Calculated properties

Br1 Co1 Se1 [C2/m, monoclinic], two-dimensional crystal, 3-layer stack
functional: HSE06 hybrid DFT
electron affinity χ: 4.36 eV